{"compound": "AlInGa4As6", "space_group": "Cm", "method": "PBEsol+D3(BJ)", "hole effective mass (harmonic mean over directions) [m_0]": 0.088}